Simulation summary

With r2SCAN+rVV10, we obtain for the reaction SiH3Me → SiH2Me* + H* (SiH3Me = methylsilane) on bare Si0.5Ge0.5(100), with buckled dimers (p(2×2)) (1.22 nm² cell) (remark: one random arrangement of the alloy) a length of the new Si-Ge bond in the product of 2.38 Å and a length of the new H-Si bond in the product of 1.50 Å.